Computed values

| crystal | symmetry | method | remark | calculated E_gap [eV] | expt. |
|---|---|---|---|---|---|
| orthorhombic aluminum niobate | Pnc2 | HSE | - | 4.7 | - |
| rhombohedral HfPScSe | R3m | r²SCAN | - | 0.0 | - |
| cubic HfMo₂ | Fd-3m | r²SCAN | - | 0.0 | HfMo2 (hP24 (Ni2Mn type), P63/mmc): band gap 0 eV (a metal, no gap) |
| rhombohedral AsCl₁₂La₇ | R-3 | HSE | - | 0.0 | - |
| Li3Dy2HoSe6 | C2/m | HSE | 4f levels left out | 2.4 | - |
| monoclinic F₂HgINa | P2₁/m | HSE | - | 2.8 | - |
| orthorhombic Bi₂O₅Sn | Pnma | HSE | - | 2.5 | - |
| Rb2FeIF6 | I4/mmm | HSE | - | 3.2 | - |
| orthorhombic AlF₆NaSr | Pna2₁ | HSE | - | 9.6 | - |
| monoclinic CrF₆Fr | C2/m | r²SCAN+U | - | 0.9 | - |
| monoclinic Bi₂Pd₈Si | C2/m | r²SCAN | - | 0.0 | - |
| Sc3Co2Ga | P4/mmm | r²SCAN | - | 0.0 | - |
| monoclinic S₅SbY₅ | C2/m | HSE | - | 0.0 | - |
| monoclinic C₂Cs₂FeO₆ | C2/m | HSE | - | 4.0 | - |
| BaLaFe2O6 | Fm-3m | HSE | - | 0.0 | - |
| monoclinic C₁₄H₆S₄ | C2/c | HSE | - | 2.8 | - |